Calculated properties

Pb-doped tetragonal (P42/nmc) Hf₀.₅Zr₀.₅O₂ with Pb on 9.38% of cation sites and compensating vacancies on 4.69% of O sites (stress-free, one quasi-random Zr15Hf14Pb3O61 cell) was studied in r²SCAN+rVV10 (remark: the tetragonal cell is distorted, and is tetragonal only on average), where its Z*(Pb), mean equals 3.40 e, its Z*(Hf), mean equals 5.29 e, its Z*(Zr), mean equals 5.35 e and its Z*(O), mean equals -2.70 e.